According to HSE06 with spin–orbit coupling, holes in AuGaO2 [R-3m] has a S (300 K, doping 1e+18 cm⁻³) of 567 μV K⁻¹, a S (300 K, doping 1e+19 cm⁻³) of 370 μV K⁻¹, a S (300 K, doping 1e+20 cm⁻³) of 185 μV K⁻¹ and a S (300 K, doping 1e+21 cm⁻³) of 65 μV K⁻¹.
According to HSE06 with spin–orbit coupling, holes in Zr2TiO6 [P42/mnm] has a S (300 K, doping 1e+18 cm⁻³) of 575 μV K⁻¹, a S (300 K, doping 1e+19 cm⁻³) of 378 μV K⁻¹, a S (300 K, doping 1e+20 cm⁻³) of 189 μV K⁻¹ and a S (300 K, doping 1e+21 cm⁻³) of 54 μV K⁻¹.
At the r²SCAN with spin–orbit coupling level, electrons in anti-bixbyite Mg3N2 shows a S (300 K, doping 1e+18 cm⁻³) of -297 μV K⁻¹, a S (300 K, doping 1e+19 cm⁻³) of -124 μV K⁻¹ and a S (300 K, doping 1e+20 cm⁻³) of -33 μV K⁻¹.
At the r²SCAN with spin–orbit coupling level, electrons in ZnSnAs2 [P-4m2, tetragonal] (remark: The undoped crystal's own electrons and holes change the coefficient by 10 μV/K or more up to 10¹⁸ per cm³ at 600 K and up to 10¹⁹ at 900 K, and the second set's often at heavier doping and lower temperature too. Those values hang on the gap, and on giving electrons and holes the same relaxation time. r2SCAN usually makes a gap too narrow. HSE06 gives these bands a gap of 0.42 eV) shows a S (300 K, doping 1e+18 cm⁻³) of -148 μV K⁻¹, a S (300 K, doping 1e+19 cm⁻³) of -109 μV K⁻¹ and a S (300 K, doping 1e+20 cm⁻³) of -41 μV K⁻¹.
At the r²SCAN with spin–orbit coupling level, electrons in SrGe4O9 [P321, trigonal] shows a S (300 K, doping 1e+18 cm⁻³) of -370 μV K⁻¹, a S (300 K, doping 1e+19 cm⁻³) of -183 μV K⁻¹ and a S (300 K, doping 1e+20 cm⁻³) of -53 μV K⁻¹.
According to HSE06 with spin–orbit coupling, electrons in dolomite-type BaTi(BO3)2 [R-3, rhombohedral] has a S (300 K, doping 1e+18 cm⁻³) of -656 μV K⁻¹, a S (300 K, doping 1e+19 cm⁻³) of -457 μV K⁻¹, a S (300 K, doping 1e+20 cm⁻³) of -259 μV K⁻¹ and a S (300 K, doping 1e+21 cm⁻³) of -74 μV K⁻¹.
According to HSE06 with spin–orbit coupling, holes in TlSn2Br5 [I4/mcm, tetragonal] has a S (300 K, doping 1e+18 cm⁻³) of 667 μV K⁻¹, a S (300 K, doping 1e+19 cm⁻³) of 469 μV K⁻¹, a S (300 K, doping 1e+20 cm⁻³) of 271 μV K⁻¹ and a S (300 K, doping 1e+21 cm⁻³) of 86 μV K⁻¹.
At the HSE06 with spin–orbit coupling level, electrons in CdZn4Te4S [Imm2, orthorhombic] shows a S (300 K, doping 1e+18 cm⁻³) of -238 μV K⁻¹, a S (300 K, doping 1e+19 cm⁻³) of -85 μV K⁻¹ and a S (300 K, doping 1e+20 cm⁻³) of -24 μV K⁻¹.
At the HSE06 with spin–orbit coupling level, electrons in Sr5As2P6 [C2/m, monoclinic] shows a S (300 K, doping 1e+18 cm⁻³) of -449 μV K⁻¹, a S (300 K, doping 1e+19 cm⁻³) of -270 μV K⁻¹, a S (300 K, doping 1e+20 cm⁻³) of -161 μV K⁻¹ and a S (300 K, doping 1e+21 cm⁻³) of -50 μV K⁻¹.
According to HSE06 with spin–orbit coupling, holes in Ca2Ti3O8 [C2/m, monoclinic] has a S (300 K, doping 1e+18 cm⁻³) of 708 μV K⁻¹, a S (300 K, doping 1e+19 cm⁻³) of 510 μV K⁻¹, a S (300 K, doping 1e+20 cm⁻³) of 316 μV K⁻¹ and a S (300 K, doping 1e+21 cm⁻³) of 143 μV K⁻¹.
At the r²SCAN with spin–orbit coupling level, electrons in SrLaAlO4 [I4mm, tetragonal] shows a S (300 K, doping 1e+18 cm⁻³) of -446 μV K⁻¹, a S (300 K, doping 1e+19 cm⁻³) of -253 μV K⁻¹, a S (300 K, doping 1e+20 cm⁻³) of -93 μV K⁻¹ and a S (300 K, doping 1e+21 cm⁻³) of -23 μV K⁻¹.
According to r²SCAN with spin–orbit coupling, holes in Ba3Al3P5 [R-3c, rhombohedral] has a S (300 K, doping 1e+18 cm⁻³) of 610 μV K⁻¹, a S (300 K, doping 1e+19 cm⁻³) of 412 μV K⁻¹, a S (300 K, doping 1e+20 cm⁻³) of 216 μV K⁻¹ and a S (300 K, doping 1e+21 cm⁻³) of 34 μV K⁻¹.
At the HSE06 with spin–orbit coupling level, holes in Sr5(PO4)3F [P63/m] (remark: The holes are so heavy that they may hop rather than move in bands, which the calculation assumes) shows a S (300 K, doping 1e+18 cm⁻³) of 751 μV K⁻¹, a S (300 K, doping 1e+19 cm⁻³) of 553 μV K⁻¹, a S (300 K, doping 1e+20 cm⁻³) of 355 μV K⁻¹ and a S (300 K, doping 1e+21 cm⁻³) of 161 μV K⁻¹.
According to HSE06 with spin–orbit coupling, electrons in Cs7Au5O2 [Immm, orthorhombic] has a S (300 K, doping 1e+18 cm⁻³) of -426 μV K⁻¹, a S (300 K, doping 1e+19 cm⁻³) of -244 μV K⁻¹, a S (300 K, doping 1e+20 cm⁻³) of -111 μV K⁻¹ and a S (300 K, doping 1e+21 cm⁻³) of -27 μV K⁻¹.
According to r²SCAN with spin–orbit coupling, holes in FeSi2 [Cmce] (remark: The undoped crystal's own electrons and holes change the coefficient by 10 μV/K or more up to 10¹⁹ per cm³ at 900 K, and the second set's often at heavier doping and lower temperature too. Those values hang on the gap, and on giving electrons and holes the same relaxation time. HSE06 gives these bands a gap of 1.60 eV) has a S (300 K, doping 1e+18 cm⁻³) of 401 μV K⁻¹, a S (300 K, doping 1e+19 cm⁻³) of 235 μV K⁻¹, a S (300 K, doping 1e+20 cm⁻³) of 143 μV K⁻¹ and a S (300 K, doping 1e+21 cm⁻³) of 70 μV K⁻¹.
According to r²SCAN with spin–orbit coupling, holes in beta-Ag2Te [P21/c] (remark: The undoped crystal's own electrons and holes change the coefficient by 10 μV/K or more up to 10²⁰ per cm³ at 300 K, up to 10²⁰ at 600 K and up to 10²⁰ at 900 K, and the second set's often at heavier doping and lower temperature too. Those values hang on the overlap, and on giving electrons and holes the same relaxation time. r2SCAN can close a real gap. HSE06 gives these bands a gap of 0.03 eV) has a S (300 K, doping 1e+18 cm⁻³) of 6 μV K⁻¹, a S (300 K, doping 1e+19 cm⁻³) of 40 μV K⁻¹, a S (300 K, doping 1e+20 cm⁻³) of 145 μV K⁻¹ and a S (300 K, doping 1e+21 cm⁻³) of 58 μV K⁻¹.